First-principles data

According to non-spin-polarized r2SCAN+rVV10//rev-vdW-DF2, Si(CH3)3(OH)(ads) → Si(CH3)2(OH)(ads) + CH3(ads) on Ru(0001) (remark: the same calculation in rev-vdW-DF2 missed its lab check; these minima needn't be the lowest) has an E_TS − E_min, with min the local minimum just before the transition state of 0.755 eV and a reverse barrier height measured from the first local minimum past the saddle point of 1.195 eV.